Calculated properties

crystal  space group  system  experiment  functional  theoretical smallest direct gap [eV]
Ga3AlNa4O8  P1, No. 1  -  -  GW (G0W0 from HSE06)  6.299
rock salt rubidium fluoride  -  +2% uniaxial strain along [110], other dimensions held  unstrained RbF (cubic NaCl, Fm-3m): band gap 10.0 eV  GW (G0W0 from PBEsol)  9.064
rutile magnesium fluoride  -  +2% biaxial strain in the (110) plane  unstrained MgF2 (P42/mnm): band gap 12.0 eV  DD-r²SCANH  13.40
CuAgSbO3  Pc  at 2.5 GPa  -  r²SCAN+D3(BJ)  1.450